{"compound": "Mo2SeS3", "space_group": "P3m1", "system": "temperature: 300, mass of: Se, mass: 32.1", "method": "Boltzmann equation in r2SCAN+rVV10, with Se's mass set to 32.1", "wave-like tunneling fraction of the lattice thermal conductivity at room temperature from the Boltzmann transport equation in r2SCAN with the mass of one element altered [%]": 0.07, "r2SCAN BTE 4ph share of heat-carrying phonon scattering at room temperature with mass substitution on one element [%]": 1.9, "phonon mean free path at 50% cumulative lattice thermal conductivity at room temperature (BTE, r2SCAN, one element's mass changed) [nm]": 154.0, "lattice thermal conductivity along the a axis at room temperature from the Boltzmann transport equation in r2SCAN with the atomic mass of one element changed [W/m·K]": 93.20, "r2SCAN lattice thermal conductivity κ_lat in the b direction at room temperature from the Boltzmann transport equation with one element's mass altered [W/m·K]": 93.20, "lattice thermal conductivity along the c axis at room temperature (BTE, r2SCAN, one element's mass modified) [W/m·K]": 3.29}
{"compound": "grossite CaAl₄O₇", "system": "temperature: 300, mass of: Ca, mass: 112.4", "method": "Boltzmann equation in r2SCAN, with Ca's mass set to 112.4", "wave-like tunneling fraction of the lattice thermal conductivity at room temperature from the Boltzmann transport equation in r2SCAN with the mass of one element altered [%]": 7.48, "r2SCAN BTE 4ph share of heat-carrying phonon scattering at room temperature with mass substitution on one element [%]": 5.6, "phonon mean free path at 50% cumulative lattice thermal conductivity at room temperature (BTE, r2SCAN, one element's mass changed) [nm]": 36.4, "lattice thermal conductivity along the a axis at room temperature from the Boltzmann transport equation in r2SCAN with the atomic mass of one element changed [W/m·K]": 6.73, "r2SCAN lattice thermal conductivity κ_lat in the b direction at room temperature from the Boltzmann transport equation with one element's mass altered [W/m·K]": 6.69, "lattice thermal conductivity along the c axis at room temperature (BTE, r2SCAN, one element's mass modified) [W/m·K]": 9.42}
{"compound": "ordered Mg₀.₅Zn₀.₅O", "space_group": "P3m1", "system": "temperature: 300, mass of: Mg, mass: 65.4", "method": "Boltzmann equation in r2SCAN, with Mg's mass set to 65.4", "wave-like tunneling fraction of the lattice thermal conductivity at room temperature from the Boltzmann transport equation in r2SCAN with the mass of one element altered [%]": 0.18, "r2SCAN BTE 4ph share of heat-carrying phonon scattering at room temperature with mass substitution on one element [%]": 8.1, "phonon mean free path at 50% cumulative lattice thermal conductivity at room temperature (BTE, r2SCAN, one element's mass changed) [nm]": 104.8, "lattice thermal conductivity along the a axis at room temperature from the Boltzmann transport equation in r2SCAN with the atomic mass of one element changed [W/m·K]": 50.58, "r2SCAN lattice thermal conductivity κ_lat in the b direction at room temperature from the Boltzmann transport equation with one element's mass altered [W/m·K]": 50.58, "lattice thermal conductivity along the c axis at room temperature (BTE, r2SCAN, one element's mass modified) [W/m·K]": 46.53}
{"compound": "Y₂O₂Se", "space_group": "P3̄m1", "system": "temperature: 300, mass of: Y, mass: 232.0", "method": "Boltzmann equation in r2SCAN, with Y's mass set to 232", "wave-like tunneling fraction of the lattice thermal conductivity at room temperature from the Boltzmann transport equation in r2SCAN with the mass of one element altered [%]": 0.60, "r2SCAN BTE 4ph share of heat-carrying phonon scattering at room temperature with mass substitution on one element [%]": 6.0, "phonon mean free path at 50% cumulative lattice thermal conductivity at room temperature (BTE, r2SCAN, one element's mass changed) [nm]": 40.4, "lattice thermal conductivity along the a axis at room temperature from the Boltzmann transport equation in r2SCAN with the atomic mass of one element changed [W/m·K]": 14.38, "r2SCAN lattice thermal conductivity κ_lat in the b direction at room temperature from the Boltzmann transport equation with one element's mass altered [W/m·K]": 14.38, "lattice thermal conductivity along the c axis at room temperature (BTE, r2SCAN, one element's mass modified) [W/m·K]": 9.11}
{"compound": "Ge3AsP2", "space_group": "C2/m", "system": "temperature: 300, mass of: P, mass: 74.9", "method": "Boltzmann equation in r2SCAN+rVV10, with P's mass set to 74.9", "wave-like tunneling fraction of the lattice thermal conductivity at room temperature from the Boltzmann transport equation in r2SCAN with the mass of one element altered [%]": 0.37, "r2SCAN BTE 4ph share of heat-carrying phonon scattering at room temperature with mass substitution on one element [%]": 5.8, "phonon mean free path at 50% cumulative lattice thermal conductivity at room temperature (BTE, r2SCAN, one element's mass changed) [nm]": 104.0, "lattice thermal conductivity along the a axis at room temperature from the Boltzmann transport equation in r2SCAN with the atomic mass of one element changed [W/m·K]": 5.59, "r2SCAN lattice thermal conductivity κ_lat in the b direction at room temperature from the Boltzmann transport equation with one element's mass altered [W/m·K]": 34.99, "lattice thermal conductivity along the c axis at room temperature (BTE, r2SCAN, one element's mass modified) [W/m·K]": 7.55}
{"compound": "Hf₂ZrN₄", "space_group": "C2/m", "system": "temperature: 300, mass of: Zr, mass: 178.5", "method": "Boltzmann equation in r2SCAN, with Zr's mass set to 178.5", "wave-like tunneling fraction of the lattice thermal conductivity at room temperature from the Boltzmann transport equation in r2SCAN with the mass of one element altered [%]": 2.34, "r2SCAN BTE 4ph share of heat-carrying phonon scattering at room temperature with mass substitution on one element [%]": 6.0, "phonon mean free path at 50% cumulative lattice thermal conductivity at room temperature (BTE, r2SCAN, one element's mass changed) [nm]": 31.2, "lattice thermal conductivity along the a axis at room temperature from the Boltzmann transport equation in r2SCAN with the atomic mass of one element changed [W/m·K]": 8.60, "r2SCAN lattice thermal conductivity κ_lat in the b direction at room temperature from the Boltzmann transport equation with one element's mass altered [W/m·K]": 16.05, "lattice thermal conductivity along the c axis at room temperature (BTE, r2SCAN, one element's mass modified) [W/m·K]": 9.68}
{"compound": "clinopyroxene NaScGe₂O₆", "system": "temperature: 300, mass of: Ge, mass: 28.1", "method": "Boltzmann equation in r2SCAN, with Ge's mass set to 28.1", "wave-like tunneling fraction of the lattice thermal conductivity at room temperature from the Boltzmann transport equation in r2SCAN with the mass of one element altered [%]": 21.69, "r2SCAN BTE 4ph share of heat-carrying phonon scattering at room temperature with mass substitution on one element [%]": 22.6, "phonon mean free path at 50% cumulative lattice thermal conductivity at room temperature (BTE, r2SCAN, one element's mass changed) [nm]": 7.1, "lattice thermal conductivity along the a axis at room temperature from the Boltzmann transport equation in r2SCAN with the atomic mass of one element changed [W/m·K]": 2.44, "r2SCAN lattice thermal conductivity κ_lat in the b direction at room temperature from the Boltzmann transport equation with one element's mass altered [W/m·K]": 2.48, "lattice thermal conductivity along the c axis at room temperature (BTE, r2SCAN, one element's mass modified) [W/m·K]": 4.08}
{"compound": "monoclinic ZnWO₄", "system": "temperature: 300, mass of: O, mass: 8.0", "method": "Boltzmann equation in r2SCAN, with O's mass set to 8", "wave-like tunneling fraction of the lattice thermal conductivity at room temperature from the Boltzmann transport equation in r2SCAN with the mass of one element altered [%]": 6.83, "r2SCAN BTE 4ph share of heat-carrying phonon scattering at room temperature with mass substitution on one element [%]": 9.1, "phonon mean free path at 50% cumulative lattice thermal conductivity at room temperature (BTE, r2SCAN, one element's mass changed) [nm]": 13.8, "lattice thermal conductivity along the a axis at room temperature from the Boltzmann transport equation in r2SCAN with the atomic mass of one element changed [W/m·K]": 4.85, "r2SCAN lattice thermal conductivity κ_lat in the b direction at room temperature from the Boltzmann transport equation with one element's mass altered [W/m·K]": 3.11, "lattice thermal conductivity along the c axis at room temperature (BTE, r2SCAN, one element's mass modified) [W/m·K]": 8.01}
{"compound": "LuScO₃", "space_group": "P6₃cm", "system": "temperature: 300, mass of: Lu, mass: 88.9", "method": "Boltzmann equation in r2SCAN, with Lu's mass set to 88.9", "wave-like tunneling fraction of the lattice thermal conductivity at room temperature from the Boltzmann transport equation in r2SCAN with the mass of one element altered [%]": 7.88, "r2SCAN BTE 4ph share of heat-carrying phonon scattering at room temperature with mass substitution on one element [%]": 4.6, "phonon mean free path at 50% cumulative lattice thermal conductivity at room temperature (BTE, r2SCAN, one element's mass changed) [nm]": 54.7, "lattice thermal conductivity along the a axis at room temperature from the Boltzmann transport equation in r2SCAN with the atomic mass of one element changed [W/m·K]": 9.93, "r2SCAN lattice thermal conductivity κ_lat in the b direction at room temperature from the Boltzmann transport equation with one element's mass altered [W/m·K]": 9.93, "lattice thermal conductivity along the c axis at room temperature (BTE, r2SCAN, one element's mass modified) [W/m·K]": 8.97}
{"compound": "Ag₄Bi₂O₅", "space_group": "Pnna", "system": "temperature: 300, mass of: O, mass: 1.0", "method": "Boltzmann equation in r2SCAN, with O's mass set to 1", "wave-like tunneling fraction of the lattice thermal conductivity at room temperature from the Boltzmann transport equation in r2SCAN with the mass of one element altered [%]": 35.57, "r2SCAN BTE 4ph share of heat-carrying phonon scattering at room temperature with mass substitution on one element [%]": 15.7, "phonon mean free path at 50% cumulative lattice thermal conductivity at room temperature (BTE, r2SCAN, one element's mass changed) [nm]": 13.2, "lattice thermal conductivity along the a axis at room temperature from the Boltzmann transport equation in r2SCAN with the atomic mass of one element changed [W/m·K]": 1.19, "r2SCAN lattice thermal conductivity κ_lat in the b direction at room temperature from the Boltzmann transport equation with one element's mass altered [W/m·K]": 0.82, "lattice thermal conductivity along the c axis at room temperature (BTE, r2SCAN, one element's mass modified) [W/m·K]": 0.85}
{"compound": "CuZn₂GaTe₄", "space_group": "I4̄2m", "system": "temperature: 300, mass of: Te, mass: 79.0", "method": "Boltzmann equation in r2SCAN, with Te's mass set to 79", "wave-like tunneling fraction of the lattice thermal conductivity at room temperature from the Boltzmann transport equation in r2SCAN with the mass of one element altered [%]": 1.53, "r2SCAN BTE 4ph share of heat-carrying phonon scattering at room temperature with mass substitution on one element [%]": 12.7, "phonon mean free path at 50% cumulative lattice thermal conductivity at room temperature (BTE, r2SCAN, one element's mass changed) [nm]": 171.2, "lattice thermal conductivity along the a axis at room temperature from the Boltzmann transport equation in r2SCAN with the atomic mass of one element changed [W/m·K]": 9.80, "r2SCAN lattice thermal conductivity κ_lat in the b direction at room temperature from the Boltzmann transport equation with one element's mass altered [W/m·K]": 9.80, "lattice thermal conductivity along the c axis at room temperature (BTE, r2SCAN, one element's mass modified) [W/m·K]": 10.15}
{"compound": "AgHg₂AlTe₄", "space_group": "I4̄2m", "system": "temperature: 300, grain: 20, mass of: Hg, mass: 88.8", "method": "Boltzmann equation in r2SCAN, with Hg's mass set to 88.8", "wave-like tunneling fraction of the lattice thermal conductivity at room temperature from the Boltzmann transport equation in r2SCAN with the mass of one element altered [%]": 11.47, "r2SCAN BTE 4ph share of heat-carrying phonon scattering at room temperature with mass substitution on one element [%]": 37.2, "phonon mean free path at 50% cumulative lattice thermal conductivity at room temperature (BTE, r2SCAN, one element's mass changed) [nm]": 40.8, "lattice thermal conductivity along the a axis at room temperature from the Boltzmann transport equation in r2SCAN with the atomic mass of one element changed [W/m·K]": 0.99, "r2SCAN lattice thermal conductivity κ_lat in the b direction at room temperature from the Boltzmann transport equation with one element's mass altered [W/m·K]": 0.99, "lattice thermal conductivity along the c axis at room temperature (BTE, r2SCAN, one element's mass modified) [W/m·K]": 0.93}